Calculated properties

Formula  Functional  Remark  Energy of formation from CH4(g) and H2(g) [eV]
CCHCC adsorbed on the Ru (10-15) facet  RPBE//rev-vdW-DF2  the same calculation in rev-vdW-DF2 missed its lab check  5.62